First-principles data

compound & space group & system & functional & V/N [Å3/atom] \\
\hline
triclinic CuAg₂PO₄ & P1 & ε_[001] = -0.8%, uniaxial & HSE06 hybrid DFT & 13 \\
Pt2NiAg3 & C2/m & - & PET-OMat-S (machine-learned potential) & 16 \\